PBEsol gives the (101) surface of In3 Zn2 (space group No. 127) (12.6 Å thick film) a WF of 4.04 eV.

r²SCAN predicts that a (100) thin film of Ag5 Al3 (~9 Å thick ({103} of the parent tetragonal lattice), outermost Ag replaced by Au) has a WF of 4.53 eV.

PBEsol predicts that the (11-20) surface of PtPd2Ni4 (space group R3m) (6.6 Å film) has a WF of 4.76 eV.

optPBE-vdW gives the (110) surface of Fe1 N1 Ti3 (space group No. 63) (8.6 Å thick film) a WF of 3.30 eV.

vdW-DF2 predicts that a (001) thin film of Co2 Mo1 (~8 Å thick ({0001} of the parent hexagonal lattice), outermost Co replaced by Al) has a WF of 4.67 eV.

r²SCAN predicts that the (100) surface of Ir5Co4 (space group I4/mmm) (7.8 Å film) (remark: not the ground state) has a WF of 4.62 eV.

r²SCAN gives the (110) surface of Ag4 Sc5 Zn1 (space group No. 123) (7.2 Å thick film) a WF of 3.65 eV.

HSE06 predicts that the (110) surface of Fe2 Mn1 Ni2 Pt1 (space group No. 99) (5.6 Å thick film) (remark: not the ground state) has a WF of 4.45 eV.

HSE06 predicts that the (010) surface of Ti5WGe2Si2 (space group Cmmm) (6.5 Å film) has a WF of 3.92 eV.

BLYP predicts that the (010) surface of Al2 Ca3 Si2 (space group No. 71) (11.1 Å thick film) has a WF of 2.26 eV.

HSE12s predicts that the (110) surface of Ag1 Cu1 Sn1 (space group No. 216) (4.3 Å thick film) has a WF of 4.19 eV.

HSE06 gives a (10-10) film of ZrNi2Si (about 10 Å thick (on the ordered crystal's own axes), with Pt for the outermost Ni) a WF of 3.94 eV.